First-principles data

Ba3Sr2CaO6 in C2/m (at 300 K) was studied in r2SCAN, where its a-axis lattice thermal conductivity equals 2.3 W m⁻¹ K⁻¹, its b-axis lattice thermal conductivity equals 2.0 W m⁻¹ K⁻¹ and its lattice thermal conductivity along the c axis equals 2.4 W m⁻¹ K⁻¹.

Within r2SCAN, HfMnMgSe<sub>4</sub> in No. 74 (evaluated at temperature T = 300 K) is found to have a lattice heat conductivity of 2.1 W m⁻¹ K⁻¹, a lattice thermal conductivity without isotope scattering of 2.1 W m⁻¹ K⁻¹, a lattice thermal conductivity including grain-boundary scattering (100 nm grains) of 1.4 W m⁻¹ K⁻¹, a lattice thermal diffusivity α<sub>L</sub> of 1.3 mm²/s, a C<sub>V</sub>/V of 1.60 MJ/(m³ K) and a heat-capacity-weighted anharmonic phonon linewidth as a percentage of frequency of 3.7.

MgAs<sub>2</sub>O<sub>4</sub> in No. 135 (evaluated at temperature T = 600 K) was studied in r2SCAN, where its a-axis lattice thermal conductivity equals 2.5 W m⁻¹ K⁻¹, its b-axis lattice thermal conductivity equals 2.5 W m⁻¹ K⁻¹ and its lattice thermal conductivity along the c axis equals 5.3 W m⁻¹ K⁻¹.

Within r²SCAN+U, orthorhombic Ni<sub>3</sub>As<sub>2</sub>O<sub>8</sub> (evaluated at temperature T = 300 K) is found to have a lattice heat conductivity of 15 W m⁻¹ K⁻¹, a lattice thermal conductivity without isotope scattering of 15 W m⁻¹ K⁻¹, a lattice thermal conductivity including grain-boundary scattering (100 nm grains) of 7.9 W m⁻¹ K⁻¹, a lattice thermal diffusivity α<sub>L</sub> of 5.2 mm²/s, a C<sub>V</sub>/V of 2.88 MJ/(m³ K) and a heat-capacity-weighted anharmonic phonon linewidth as a percentage of frequency of 1.3.

Within r²SCAN+rVV10, TiRb<sub>2</sub>P<sub>2</sub> in No. 72 (evaluated at temperature T = 300 K) is found to have an a-axis lattice thermal conductivity of 1.1 W m⁻¹ K⁻¹, a b-axis lattice thermal conductivity of 0.78 W m⁻¹ K⁻¹ and a lattice thermal conductivity along the c axis of 4.1 W m⁻¹ K⁻¹.

Bi<sub>2</sub>W<sub>3</sub>O<sub>16</sub>Te<sub>2</sub> in No. 15 (evaluated at temperature T = 300 K) was studied in r2SCAN, where its a-axis lattice thermal conductivity equals 1.2 W m⁻¹ K⁻¹, its b-axis lattice thermal conductivity equals 1.3 W m⁻¹ K⁻¹ and its lattice thermal conductivity along the c axis equals 1.1 W m⁻¹ K⁻¹.

Within r²SCAN+rVV10, ordered In<sub>0.5</sub>Al<sub>0.5</sub>Se in No. 140 (evaluated at temperature T = 600 K) is found to have an a-axis lattice thermal conductivity of 0.50 W m⁻¹ K⁻¹, a b-axis lattice thermal conductivity of 0.50 W m⁻¹ K⁻¹ and a lattice thermal conductivity along the c axis of 2.9 W m⁻¹ K⁻¹.

ScNiF<sub>5</sub> in No. 15 (evaluated at temperature T = 300 K) was studied in r²SCAN+U, where its a-axis lattice thermal conductivity equals 5.3 W m⁻¹ K⁻¹, its b-axis lattice thermal conductivity equals 2.9 W m⁻¹ K⁻¹ and its lattice thermal conductivity along the c axis equals 2.8 W m⁻¹ K⁻¹.

Within r²SCAN+rVV10, MnS2 in P-3m1 (at 600 K) is found to have an a-axis lattice thermal conductivity of 25 W m⁻¹ K⁻¹, a b-axis lattice thermal conductivity of 25 W m⁻¹ K⁻¹ and a lattice thermal conductivity along the c axis of 1.5 W m⁻¹ K⁻¹.

LaAl<sub>3</sub>B<sub>4</sub>O<sub>12</sub> in No. 155 (evaluated at temperature T = 300 K) was studied in r2SCAN, where its lattice heat conductivity equals 10 W m⁻¹ K⁻¹, its lattice thermal conductivity without isotope scattering equals 10 W m⁻¹ K⁻¹, its lattice thermal conductivity including grain-boundary scattering (100 nm grains) equals 7.4 W m⁻¹ K⁻¹, its lattice thermal diffusivity α<sub>L</sub> equals 3.8 mm²/s, its C<sub>V</sub>/V equals 2.63 MJ/(m³ K) and its heat-capacity-weighted anharmonic phonon linewidth as a percentage of frequency equals 1.1.

Within r²SCAN+rVV10, PtSe<sub>2</sub>F in No. 2 (evaluated at temperature T = 600 K) is found to have a lattice heat conductivity of 1.9 W m⁻¹ K⁻¹, a lattice thermal conductivity without isotope scattering of 1.9 W m⁻¹ K⁻¹, a lattice thermal conductivity including grain-boundary scattering (100 nm grains) of 1.6 W m⁻¹ K⁻¹, a lattice thermal diffusivity α<sub>L</sub> of 0.89 mm²/s, a C<sub>V</sub>/V of 2.14 MJ/(m³ K) and a heat-capacity-weighted anharmonic phonon linewidth as a percentage of frequency of 4.5.

V<sub>2</sub>Ga<sub>4</sub>O<sub>9</sub> in No. 165 (evaluated at temperature T = 600 K) was studied in r²SCAN+U, where its a-axis lattice thermal conductivity equals 2.9 W m⁻¹ K⁻¹, its b-axis lattice thermal conductivity equals 2.9 W m⁻¹ K⁻¹ and its lattice thermal conductivity along the c axis equals 4.2 W m⁻¹ K⁻¹.

Within r²SCAN+U, PdVF6 in P-1 (at 600 K) is found to have an a-axis lattice thermal conductivity of 2.5 W m⁻¹ K⁻¹, a b-axis lattice thermal conductivity of 2.5 W m⁻¹ K⁻¹ and a lattice thermal conductivity along the c axis of 3.0 W m⁻¹ K⁻¹.

Within r2SCAN, IrS2 in Pnma (at 600 K) is found to have a lattice heat conductivity of 11 W m⁻¹ K⁻¹, a lattice thermal conductivity without isotope scattering of 11 W m⁻¹ K⁻¹, a lattice thermal conductivity including grain-boundary scattering (100 nm grains) of 7.1 W m⁻¹ K⁻¹, a lattice thermal diffusivity α<sub>L</sub> of 4.8 mm²/s, a C<sub>V</sub>/V of 2.36 MJ/(m³ K) and a heat-capacity-weighted anharmonic phonon linewidth as a percentage of frequency of 0.82.

monoclinic ScOF in No. 14 (evaluated at temperature T = 300 K) was studied in r2SCAN, where its lattice heat conductivity equals 8.0 W m⁻¹ K⁻¹, its lattice thermal conductivity without isotope scattering equals 8.0 W m⁻¹ K⁻¹, its lattice thermal conductivity including grain-boundary scattering (100 nm grains) equals 6.5 W m⁻¹ K⁻¹, its lattice thermal diffusivity α<sub>L</sub> equals 2.8 mm²/s, its C<sub>V</sub>/V equals 2.83 MJ/(m³ K) and its heat-capacity-weighted anharmonic phonon linewidth as a percentage of frequency equals 1.9.

TiMnSm<sub>2</sub>O<sub>6</sub> in No. 14 (evaluated at temperature T = 300 K) was studied in r²SCAN+U, where its a-axis lattice thermal conductivity equals 3.9 W m⁻¹ K⁻¹, its b-axis lattice thermal conductivity equals 3.7 W m⁻¹ K⁻¹ and its lattice thermal conductivity along the c axis equals 3.8 W m⁻¹ K⁻¹.

IrSc<sub>2</sub>CoO<sub>8</sub> in No. 65 (evaluated at temperature T = 600 K) was studied in r²SCAN+U, where its lattice heat conductivity equals 4.5 W m⁻¹ K⁻¹, its lattice thermal conductivity without isotope scattering equals 4.5 W m⁻¹ K⁻¹, its lattice thermal conductivity including grain-boundary scattering (100 nm grains) equals 3.7 W m⁻¹ K⁻¹, its lattice thermal diffusivity α<sub>L</sub> equals 1.3 mm²/s, its C<sub>V</sub>/V equals 3.40 MJ/(m³ K) and its heat-capacity-weighted anharmonic phonon linewidth as a percentage of frequency equals 5.2.

Within r2SCAN, ZrPr<sub>2</sub>S<sub>5</sub> in No. 62 (evaluated at temperature T = 600 K) is found to have a lattice heat conductivity of 1.5 W m⁻¹ K⁻¹, a lattice thermal conductivity without isotope scattering of 1.5 W m⁻¹ K⁻¹, a lattice thermal conductivity including grain-boundary scattering (100 nm grains) of 1.2 W m⁻¹ K⁻¹, a lattice thermal diffusivity α<sub>L</sub> of 0.80 mm²/s, a C<sub>V</sub>/V of 1.85 MJ/(m³ K) and a heat-capacity-weighted anharmonic phonon linewidth as a percentage of frequency of 3.8.

Within r2SCAN, Sr3Mo2N6 in Imm2 (at 600 K) is found to have a lattice heat conductivity of 3.3 W m⁻¹ K⁻¹, a lattice thermal conductivity without isotope scattering of 3.3 W m⁻¹ K⁻¹, a lattice thermal conductivity including grain-boundary scattering (100 nm grains) of 2.7 W m⁻¹ K⁻¹, a lattice thermal diffusivity α<sub>L</sub> of 1.4 mm²/s, a C<sub>V</sub>/V of 2.40 MJ/(m³ K) and a heat-capacity-weighted anharmonic phonon linewidth as a percentage of frequency of 4.1.

CuZnPdO4 in Imma (at 300 K) was studied in r2SCAN, where its lattice heat conductivity equals 25 W m⁻¹ K⁻¹, its lattice thermal conductivity without isotope scattering equals 26 W m⁻¹ K⁻¹, its lattice thermal conductivity including grain-boundary scattering (100 nm grains) equals 11 W m⁻¹ K⁻¹, its lattice thermal diffusivity α<sub>L</sub> equals 8.8 mm²/s, its C<sub>V</sub>/V equals 2.90 MJ/(m³ K) and its heat-capacity-weighted anharmonic phonon linewidth as a percentage of frequency equals 0.94.

RuCaO<sub>4</sub> in No. 2 (evaluated at temperature T = 300 K) was studied in r2SCAN, where its a-axis lattice thermal conductivity equals 3.3 W m⁻¹ K⁻¹, its b-axis lattice thermal conductivity equals 2.9 W m⁻¹ K⁻¹ and its lattice thermal conductivity along the c axis equals 3.5 W m⁻¹ K⁻¹.

Within r2SCAN, CuLaO<sub>3</sub> in No. 167 (evaluated at temperature T = 600 K) is found to have an a-axis lattice thermal conductivity of 1.8 W m⁻¹ K⁻¹, a b-axis lattice thermal conductivity of 1.8 W m⁻¹ K⁻¹ and a lattice thermal conductivity along the c axis of 2.1 W m⁻¹ K⁻¹.

Within r2SCAN, Tb<sub>2</sub>OS<sub>2</sub> in No. 14 (evaluated at temperature T = 300 K) is found to have an a-axis lattice thermal conductivity of 3.4 W m⁻¹ K⁻¹, a b-axis lattice thermal conductivity of 4.3 W m⁻¹ K⁻¹ and a lattice thermal conductivity along the c axis of 3.6 W m⁻¹ K⁻¹.

BaSrAuN in Cmcm (at 300 K) was studied in r²SCAN+rVV10, where its a-axis lattice thermal conductivity equals 1.7 W m⁻¹ K⁻¹, its b-axis lattice thermal conductivity equals 0.43 W m⁻¹ K⁻¹ and its lattice thermal conductivity along the c axis equals 1.0 W m⁻¹ K⁻¹.

UCdSr<sub>2</sub>O<sub>6</sub> in No. 14 (evaluated at temperature T = 300 K) was studied in r2SCAN, where its lattice heat conductivity equals 2.7 W m⁻¹ K⁻¹, its lattice thermal conductivity without isotope scattering equals 2.7 W m⁻¹ K⁻¹, its lattice thermal conductivity including grain-boundary scattering (100 nm grains) equals 2.2 W m⁻¹ K⁻¹, its lattice thermal diffusivity α<sub>L</sub> equals 1.2 mm²/s, its C<sub>V</sub>/V equals 2.34 MJ/(m³ K) and its heat-capacity-weighted anharmonic phonon linewidth as a percentage of frequency equals 3.9.

Within r2SCAN, Y2BiO2 in I4/mmm (at 600 K) (remark: metallic, and in good metals electrons carry most of the heat; the lattice part leaves out scattering by electrons, so may be too high) is found to have a lattice heat conductivity of 2.1 W m⁻¹ K⁻¹, a lattice thermal conductivity without isotope scattering of 2.1 W m⁻¹ K⁻¹, a lattice thermal conductivity including grain-boundary scattering (100 nm grains) of 2.0 W m⁻¹ K⁻¹, a lattice thermal diffusivity α<sub>L</sub> of 1.1 mm²/s, a C<sub>V</sub>/V of 1.96 MJ/(m³ K) and a heat-capacity-weighted anharmonic phonon linewidth as a percentage of frequency of 6.0.

Within r²SCAN+rVV10, MnSbSe4 in P2/m (at 600 K) (remark: metallic, and in good metals electrons carry most of the heat; the lattice part leaves out scattering by electrons, so may be too high) is found to have a lattice heat conductivity of 3.0 W m⁻¹ K⁻¹, a lattice thermal conductivity without isotope scattering of 3.1 W m⁻¹ K⁻¹, a lattice thermal conductivity including grain-boundary scattering (100 nm grains) of 2.4 W m⁻¹ K⁻¹, a lattice thermal diffusivity α<sub>L</sub> of 1.8 mm²/s, a C<sub>V</sub>/V of 1.73 MJ/(m³ K) and a heat-capacity-weighted anharmonic phonon linewidth as a percentage of frequency of 2.8.

Mn<sub>4</sub>La<sub>2</sub>Ba<sub>2</sub>O<sub>11</sub> in No. 65 (evaluated at temperature T = 300 K) was studied in r²SCAN+U, where its a-axis lattice thermal conductivity equals 3.8 W m⁻¹ K⁻¹, its b-axis lattice thermal conductivity equals 3.6 W m⁻¹ K⁻¹ and its lattice thermal conductivity along the c axis equals 5.1 W m⁻¹ K⁻¹.

spodiosite-type Ca<sub>2</sub>PO<sub>4</sub>Cl (evaluated at temperature T = 300 K) was studied in r2SCAN, where its lattice heat conductivity equals 2.8 W m⁻¹ K⁻¹, its lattice thermal conductivity without isotope scattering equals 2.9 W m⁻¹ K⁻¹, its lattice thermal conductivity including grain-boundary scattering (100 nm grains) equals 2.5 W m⁻¹ K⁻¹, its lattice thermal diffusivity α<sub>L</sub> equals 1.4 mm²/s, its C<sub>V</sub>/V equals 2.10 MJ/(m³ K) and its heat-capacity-weighted anharmonic phonon linewidth as a percentage of frequency equals 2.0.

IrP2O7 in P-1 (at 300 K) was studied in r2SCAN, where its lattice heat conductivity equals 7.2 W m⁻¹ K⁻¹, its lattice thermal conductivity without isotope scattering equals 7.3 W m⁻¹ K⁻¹, its lattice thermal conductivity including grain-boundary scattering (100 nm grains) equals 4.6 W m⁻¹ K⁻¹, its lattice thermal diffusivity α<sub>L</sub> equals 3.5 mm²/s, its C<sub>V</sub>/V equals 2.06 MJ/(m³ K) and its heat-capacity-weighted anharmonic phonon linewidth as a percentage of frequency equals 1.4.

Within r2SCAN, NaRbO in No. 129 (evaluated at temperature T = 300 K) is found to have a lattice heat conductivity of 2.0 W m⁻¹ K⁻¹, a lattice thermal conductivity without isotope scattering of 2.0 W m⁻¹ K⁻¹, a lattice thermal conductivity including grain-boundary scattering (100 nm grains) of 1.8 W m⁻¹ K⁻¹, a lattice thermal diffusivity α<sub>L</sub> of 0.92 mm²/s, a C<sub>V</sub>/V of 2.16 MJ/(m³ K) and a heat-capacity-weighted anharmonic phonon linewidth as a percentage of frequency of 4.7.

Within r2SCAN, ThLi<sub>2</sub>P<sub>2</sub> in No. 164 (evaluated at temperature T = 600 K) is found to have a lattice heat conductivity of 3.4 W m⁻¹ K⁻¹, a lattice thermal conductivity without isotope scattering of 3.5 W m⁻¹ K⁻¹, a lattice thermal conductivity including grain-boundary scattering (100 nm grains) of 2.3 W m⁻¹ K⁻¹, a lattice thermal diffusivity α<sub>L</sub> of 1.8 mm²/s, a C<sub>V</sub>/V of 1.93 MJ/(m³ K) and a heat-capacity-weighted anharmonic phonon linewidth as a percentage of frequency of 4.1.